Simulation summary

## nickel orthosilicate spinel
r2SCAN+rVV10 results
magnetic moment per atom: 0.57 μB/atom

## ordered LiTa<sub>0.75</sub>Nb<sub>0.25</sub>O<sub>3</sub> (space group Im-3m)
r²SCAN results
remark: doubtful
m<sub>e</sub>*: 0.43 m_e

## Ga2Ge2O7 (space group C2/m)
HSE06 results
mass density: 5.322 g/cc
mean NN distance: 1.782 Å
a-axis lattice constant: 6.095 Å
b-axis length: 8.477 Å
lattice constant c: 4.891 Å
conventional unit cell angle β: 101.6 °

## Li4CuNBrCl (space group Imm2)
rev-vdW-DF2 results
volume per atom: 16.5 Å³ per atom